Simulation summary

Crystal & Case & Theory & Remark & Result \\
\hline
clean W(110) surface & tricarbonyl(cycloheptatriene)molybdenum adsorbed on a full inhibitor layer of ethanol (bound by EtOH → C2H5O* + ½ H2; 6.7 per nm²), less one molecule per cell,, lateral cell area: 1.48 nm² & optB88-vdW//r2SCAN+rVV10 & not checked against measurements; it binds more strongly between the inhibitors; the reference layer relaxed to a lower form & molecular E$_{ads}$, negative for exothermic adsorption -0.52 eV \\
pristine RuO$_2$(110) & HfCl4 adsorbed on a full inhibitor layer of aniline (bound by aniline → C6H6N* + H*; 1.7 per nm²), lateral cell area: 1.18 nm² & r2SCAN+rVV10 & r2SCAN+rVV10's magnetism here may be an artefact & shortest distance from the molecule's Cl to an inhibitor's H 2.40 Å; nearest-neighbor distance from the molecule's Cl to surface Ru 2.52 Å; nearest-neighbor distance from the molecule's Hf to surface O 1.91 Å; vertical distance of the precursor's Hf above the undisturbed layer's highest heavy atom -1.0 Å; q$_{Bader}$ of the adsorbed molecule -0.13 e \\
bare TiN(100) & tricarbonyl(cycloheptatriene)molybdenum adsorbed on a full inhibitor layer of 3-hexyne (bound by hexyne → C6H9* + ½ H2; 2.8 per nm²), 1.78 nm² cell & rev-vdW-DF2//r2SCAN+rVV10 & not checked against measurements & molecular E$_{ads}$, negative for exothermic adsorption -0.46 eV \\
clean Cu(111) surface & reaction Hf(MeCp)2Me2 → Hf(MeCp)2Me* + Me* (Hf(MeCp)2Me2 = dimethylbis(methylcyclopentadienyl)hafnium) at a full inhibitor layer of butanethiol (bound by BuSH → C4H9S* + ½ H2; 6.1 per nm²), A = 1.48 nm², P = 10 Pa & transition-state theory on optB88-vdW//r2SCAN+rVV10 & not checked against measurements; a higher saddle may lie on the way; a product has no bond to the surface, and might desorb; a surface atom is drawn up, over an unknown barrier; from a constrained structure, not a true saddle; the top may be a constrained point on the way into the layer; with estimated vibrations & log10 k$_r$ (reverse reaction, k$_r$ in s⁻¹) at 250 °C 0.8 \\
amorphous HfO2 with 6.7 F per nm² & reaction Ru(dmbd)(CO)3 → Ru(dmbd)(CO)2* + CO (Ru(dmbd)(CO)3 = tricarbonyl(2,3-dimethylbutadiene)ruthenium), 1.19 nm² cell & r2SCAN+rVV10 & one patch of a glass that a learned potential made; the slab has a lower form & length of the new Ru-F bond in the product 2.28 Å \\
clean Mo(110) surface & reaction Mo(CO)6 → Mo(CO)5* + CO* at a full inhibitor layer of N,N-dimethylaniline (bound by PhNMe2 → C8H10N* + ½ H2; 2.0 per nm²), less one molecule per cell,, lateral cell area: 1.54 nm² & r2SCAN+rVV10 & not checked against measurements & ΔE$_{rxn}$ (separated reactants → adsorbed products) -5.80 eV \\
bare TaN(100) (cubic, distorted) & butanal adsorbed, lateral cell area: 1.54 nm² & r2SCAN+rVV10 & a bond of the adsorbed molecule is much longer than in the gas; its electronic state is in doubt; the ideal slab's distortion is peculiar to this cell & Δμ per cell on adsorption (positive for positive end outward) 0.02 e Å; adsorption-induced work function change -0.05 eV; shift in the adsorption energy due to zero-point vibrations 0.02 eV; harmonic ΔS of adsorption at 250 °C and 1 bar -215 J/(mol K) \\
clean amorphous Al$_2$O$_3$ & reaction [C6H5N]H* + Ru(EtCp)2 → [C6H5N]Ru(EtCp)* + EtCpH (Ru(EtCp)2 = bis(ethylcyclopentadienyl)ruthenium) at a full inhibitor layer of aniline (bound by aniline → C6H6N* + H*; 2.7 per nm²), less one molecule per cell,, lateral cell area: 1.11 nm² & r2SCAN+rVV10 & not checked against measurements; one patch of a glass that a learned potential made & TS energy relative to separated reactants 2.45 eV; ΔE$_{rxn}$ (separated reactants → adsorbed products) 1.19 eV; ΔE, separated reactants → separated products 1.92 eV \\
clean Co(0001) surface & reaction C4H9S* + H2 → BuSH + H* at a full inhibitor layer of butanethiol (bound by BuSH → C4H9S* + ½ H2; 6.1 per nm²), A = 1.47 nm², P = 10 Pa & transition-state theory on optB88-vdW//r2SCAN+rVV10 & r2SCAN+rVV10 missed its lab check on layers' densities and losses; a higher saddle may lie on the way; a lower path may exist; the saddle may be that of another motion & log₁₀ of the net reaction rate per surface site (s⁻¹) at 150 °C, side reactions ignored -13.5; log₁₀ of the net reaction rate per surface site (s⁻¹) at 250 °C, side reactions ignored -9.4; log₁₀ of the net reaction rate per surface site (s⁻¹) at 350 °C, side reactions ignored -6.8; log₁₀ of the net reaction rate per surface site (s⁻¹) at 450 °C, side reactions ignored -5.2 \\
amorphous SiO$_2$ with 4.1×10¹⁴ OH/cm² & reaction [C8H17O3P]H* + MoO2Cl2 → [C8H17O3P]MoO2Cl* + HCl at a full inhibitor layer of octylphosphonic acid (bound by OctPO3H2 + OH* → PC8H18O3* + H2O; 4.1 per nm²), A = 1.45 nm², P = 10 Pa & transition-state theory on rev-vdW-DF2//r2SCAN+rVV10 & not checked against measurements; a chelated product may be lower; one patch of a glass that a learned potential made; the separated products may be too high; the slab has a lower form; with estimated vibrations & Arrhenius-form activation energy for release of the gaseous product from the surface at 400 °C 0.53 eV; log10(k$_{des}$/s⁻¹) of the gaseous product at 400 °C 12.0 \\
clean Ru(0001) surface & reaction HfCp2Me2 → C12H15Hf* + H* (by C-H scission; HfCp2Me2 = bis(cyclopentadienyl)dimethylhafnium) at a full inhibitor layer of 3-hexyne (bound by hexyne → C6H9* + ½ H2; 3.2 per nm²), A = 1.57 nm², P = 10 Pa & transition-state theory on optB88-vdW//r2SCAN+rVV10 & not checked against measurements; the inhibitors move aside, over an unknown barrier; with estimated vibrations & Arrhenius activation energy E$_a$ with the adsorbed state as initial state, T = 250 °C 2.64 eV; lg(k/s⁻¹) for the reaction starting from the adsorbed state, 250 °C -14.9; log10 k$_r$ (reverse reaction, k$_r$ in s⁻¹) at 250 °C 3.8; log10 of the fraction of impinging molecules that react at 250 °C -25.9 \\
amorphous TiO2 with 4.1 OH per nm², carrying the product of O-H* + Ru(chd)(CO)3 → O-Ru(CO)3(chd·H)* & reaction Ru(CO)3(chd·H)* + H2 → Ru(CO)2(chd·H)(H2)* + CO, 1.46 nm² cell & ωB97M-V//r2SCAN+rVV10 & not checked against measurements; a lower path may exist; one patch of a glass that a learned potential made; the ligand could probably leave far faster unaided & E$_{TS}$ − E$_{IS}$, with the adsorbed state as initial state (IS) 1.38 eV; TS energy relative to separated reactants 1.24 eV \\